Calculated properties

The ligand transfer F* + SiBr4 → Br* + SiFBr3, which hands Br to a top Al atom (originally bonded to 4 F and 2 O) on amorphous AlOF (lateral cell area of 1.39 nm²) was studied in ωB97M-V//r2SCAN+rVV10 (remark: not checked against measurements; includes a rearrangement after desorption; one site of one small amorphous model; the starting site has a lower form), where its energy to desorb the gaseous product equals -0.11 eV.
The silicon-vacancy pair (Si_Y–V_Y) in cubic Y2O3 (charge -1, spin 1/2, on the Y site with 6 O at a mean 2.28 Å and the Y site with 6 O at a mean 2.28 Å, about C1 symmetry, nucleus: O with 4 Y at 2.21 to 2.33 Å, 2.78 Å from the atom with the most spin) was studied in HSE06 (remark: this charge is never the stable one), where its isotropic hyperfine parameter a for ¹⁷O equals -10.7 MHz, its ¹⁷O anisotropic HFCC A_aniso (A∥ = A_iso + 2A_aniso) equals -6.93 MHz, its ¹⁷O CQ equals 0.73 MHz, its η_EFG equals 0.26, its net unpaired spin inside the atomic Voronoi polyhedron equals 0.037 electrons and its integrated s spin density inside the atomic PAW sphere equals 0.002 electrons.
MoCl4 adsorbed on Si-terminated tetragonal MoSi2(112) precovered with 7.3 H per nm² (1.24 nm² cell) was studied in rev-vdW-DF2, where its net atoms-in-molecules (AIM) charge of the adsorbate equals -1.13 e, its adsorbate-induced work function change equals 0.41 eV and its wavenumber of the stiffest harmonic adsorbate mode equals 375 1/cm.
Within rev-vdW-DF2, an ordered monolayer of C6H6O (R-OH → RO* + ½ H2, R = phenyl) on Rh(111) (clean surface) (2-molecule cell, 4.6 molecules/nm²) (remark: not checked against measurements) is found to have an energy of reaction per attached molecule starting from the unfunctionalised substrate and the gas (negative if downhill) of -0.56 eV, a ΔE_rxn per unit area (vs uncoated surface + gas, negative if exothermic) of -2.6 eV/nm² and a φ (uncoated substrate) of 5.46 eV.
Within r2SCAN+rVV10//rev-vdW-DF2, Si2Cl6* dissociating to SiCl2SiCl3* + Cl* on Co/Si-terminated CoSi(100) at 2.6 acac/nm² (1.56 nm² cell, acac: acetylacetonate) (remark: the same calculation in rev-vdW-DF2 missed its lab check on clean surfaces' barriers; getting through the layer probably has a higher barrier; the slab's lower magnetic state isn't used) is found to have an activation energy from the adsorbed reactant of 0.83 eV and a transition-state energy referenced to the vapour-phase reactant of 0.28 eV.
The cadmium-gallium pair (Cd_Ga–Ga_i) in wurtzite GaN (P63mc) (charge +1, spin 1/2, about Cs symmetry, nucleus: N with 4 Ga at 1.93 to 1.99 Å, 1.93 Å from the atom with the most spin) was studied in DD-PBE0 on HSE06 geometries (remark: this charge is never the stable one), where its ¹⁴N Fermi contact hyperfine constant equals 29.6 MHz, its ¹⁴N anisotropic hyperfine constant b (A∥ = a + 2b) equals 4.20 MHz, its ¹⁴N nuclear quadrupole coupling constant equals -1.45 MHz and its net unpaired spin inside the atomic Voronoi polyhedron equals 0.080 electrons.
Within r2SCAN, an O atom (bonded to 1 In, 1 Ga and 1 Zn; to 2 In, 1 Ga and 1 Zn without the defect; 2.65 Å from the defect) at interstitial H (charge -1; as H on metal; nearest metals Ga at 1.6 Å, In at 2.1 Å, In at 2.9 Å, Zn at 3.4 Å and Ga at 3.7 Å) in amorphous multicomponent oxide with In, Ga and Zn cations in a mole ratio of 2:1:3 (remark: not checked against measurements; a learned potential made the glass; usually not the lowest form at this charge; includes a lasting rearrangement of the glass; without the cell's charged background, about 0.2 eV higher per unit of positive charge; with the core hole its sign may differ) is found to have an initial-state contribution to the O 1s binding energy shift from the average over O atoms in the defect-free film of -0.13 eV and a ΔEB(O 1s, initial state) with respect to the same site in the defect-free cell of -0.49 eV.
Within r2SCAN, an O atom (bonded to 1 In and 2 Zn; 3.25 Å from the defect) at an O vacancy holding one H (charge +1; as H on metal; the missing O was bonded to 1 In and 2 Zn; nearest metals Zn at 1.7 Å, Zn at 1.7 Å, Zn at 2.8 Å, In at 3.0 Å and In at 3.3 Å) in amorphous multicomponent oxide with In, Ga and Zn cations in a mole ratio of 1:1:4 (remark: such values missed their lab check; a learned potential made the glass; includes a lasting rearrangement of the glass) is found to have an electric quadrupole coupling constant C_Q of the O-17 nucleus of 4.83 MHz and a quadrupolar asymmetry of 0.84.
Within RPBE//r2SCAN+rVV10, the reaction N-H* + SiCl4 → N-SiCl3* + HCl (first ligand exchange) on AlN(10-10) with Al-NH2 and N-H surface groups, one on each top Al and N atom (0.93 nm² slab cell) (remark: r2SCAN+rVV10 missed its lab check on barriers; the saddle may be that of another motion) is found to have an activation energy with respect to the adsorbed reactant of 0.44 eV, an apparent barrier referenced to separated reactants of 1.03 eV, a reverse barrier height with respect to an intermediate of 0.49 eV and a maximum uphill energy along the full pathway through desorption, from any state to any later one of 1.03 eV.
a gallium dangling bond back-bonded to three nitrogen atoms near the interface of SiO2 on polar Al0.25Ga0.75N faces (0.6 Å into the Al0.25Ga0.75N from interface 1, the metal face, (0001), of Al0.25Ga0.75N against SiO2, total charge 0, reaction: among the atoms of Ga-H + H′2, a step that breaks Ga-H and H-H and forms Ga-O and H-H) was studied in r2SCAN (remark: one path at one site in one model; a more direct path may be much lower; the H2 is bound to the site; not checked against measurements), where its transition-state energy ETS referenced to the isolated neutral passivated dangling bond and H2(g) equals 0.30 eV.
a free-standing (010) film of 6 cation layers cut from polar orthorhombic (Pca21) Hf0.5Zr0.5O2 (polar axis c, Hf and Zr in alternate planes, 1×2 cell, bare) was studied in HSE06 on r2SCAN+rVV10 geometries (remark: not checked against measurements; it may have no barrier to the lower form; only metastable; the k-mesh can miss a band edge), where its EEA from the bulk CB edge on the high-vacuum-level side of the film equals 3.58 eV and its electron affinity from the bulk CBM at the surface with the lower vacuum level equals 2.73 eV.
Within r2SCAN, Zn at the Σ5 (310)[001] symmetric tilt grain boundary in bcc Mo (substituting for Mo, 6.37 solute atoms per nm²) (remark: the solute changed the boundary's structure) is found to have a minimum Zn–Mo separation of 2.56 Å, a closest Zn-Zn approach of 3.15 Å, a Bader charge on the zinc solute of -0.47 e and a grain boundary expansion relative to the clean boundary, measured along the boundary normal of -0.27 Å.